We ran r2SCAN+rVV10 on a single Ge adatom on a WSe$_{2}$ monolayer (remark: this method missed its lab check on barriers) and found that its minimum activation energy for surface diffusion by hopping is 0.376 eV. We ran harmonic transition-state theory on RPBE//rev-vdW-DF2 on the reaction Al(CH3CH(CH2)CH3)3* → Al(CH3CH(CH2)CH3)2* + CH3CH(CH2)CH3* on Al/Ni-terminated NiAl(110) precovered with 1.2 acac per nm² (1.64 nm² cell, acac: acetylacetonate) (remark: the saddle has no imaginary mode on a rigid slab; may be too fast, as any rise to the separated fragments isn't counted) and found that its log10 of the probability of reaction per impinging gas molecule at 300 °C, provided the layer does not block it is -22.1. We ran HISS on interstitial O at the interfaces of SiO$_{2}$ on both polar surfaces of GaN (6.2 Å into the amorphous SiO2 from interface 1, the Ga face, (0001), of GaN against SiO2, bonded to 1 O + 1 Si at charge +1, bonded to 1 Ga + 1 Si at charge -2) (remark: one site in one model; its depth differs with its charge; the same calculation in HSE06 missed its lab check) and found that its +1/0 CTL relative to the GaN VBM is 0.33 eV, its 0/-1 CTL relative to the GaN VBM is 1.71 eV and its -1/-2 CTL relative to the GaN VBM is 3.03 eV. We ran ωB97M-V/C-PCM//B3LYP-D4 on the aqueous cleavage of the Ti-O bond of Ti(OH)3-OTi(OH)3 (a cluster model of TiO2) by OH⁻ (6 further explicit waters, etchant at 1 mol/L, hydrolysis) (remark: this method missed its lab check; includes the metal's uptake of water; the metal may hold too few waters; forms with a further bridge, which can be much lower, were left out) and found that its free energy of the pre-reaction complex with respect to the isolated reactants at 25 °C is -52.1 kJ mol⁻¹, its free energy change from the separate reactants to the Ti-O bond-breaking transition state at 25 °C is -16.4 kJ mol⁻¹ and its ΔG of the product complex vs. separated reactants (25 °C) is -25.6 kJ mol⁻¹. We ran r2SCAN on r2SCAN+rVV10 geometries on a surface O atom (bonded to 2 Hf, and to Mo of the adsorbate; 0.3 Å below the adsorbate-free surface's top heavy atom) beside intact adsorbed MoO2Cl2 on (001)-oriented monoclinic HfO$_{2}$ after surface hydroxylation (7.6 × 10¹⁴ OH/cm² in bridging sites) (adsorbed at an areal density of 0.95/nm²) and found that its ground-state partial charge on O from Bader analysis is -1.19 e and its net Bader charge of the core-ionized oxygen atom, core-hole charge included is -0.76 e. When a vacancy–magnesium defect pair (Vac$_{P}$–Mg$_{In}$) in zinc-blende indium phosphide (F$\bar{4}$3m, cubic) (charge +1, spin 1/2, about C3v symmetry, nucleus: In with 4 P at 2.55 to 2.59 Å, 4.03 Å from the atom with the most spin, mean of 3 alike) is calculated with HSE06 (remark: this charge is never the stable one; the isotropic part lacks core polarization), the principal ¹¹⁵In hyperfine coupling constant of smallest magnitude is 27.0 MHz, the principal ¹¹⁵In hyperfine coupling constant of intermediate magnitude is 27.6 MHz and the largest-magnitude principal component of the indium-115 hyperfine interaction is 35.8 MHz. When the sublimation In2(mmp)2(Me)4(s) → In2(mmp)2(Me)4(g) (molecular crystal, SG P21/c, 2 f.u./primitive cell) is calculated with r2SCAN+rVV10//rev-vdW-DF2 (remark: the same calculation in rev-vdW-DF2 missed its lab check on differences between like compounds), the ΔH$_{sub}$(298 K) is 123.0 kJ mol⁻¹. We ran r²SCAN on an O atom (bonded to 1 In, 1 Ga and 2 Zn; 1.98 Å from the defect) at an O vacancy (charge +2; the missing O was bonded to 2 In and 2 Zn; nearest metals Zn at 1.8 Å, Zn at 2.0 Å, In at 2.4 Å, In at 2.4 Å and Ga at 3.1 Å) in amorphous phase of In-Ga-Zn-O with 5:1:3 cation stoichiometry (remark: such values missed their lab check; a learned potential made the glass; includes a lasting rearrangement of the glass) and found that its ¹⁷O quadrupolar coupling constant C_Q is -2.00 MHz and its EFG asymmetry parameter η is 0.48.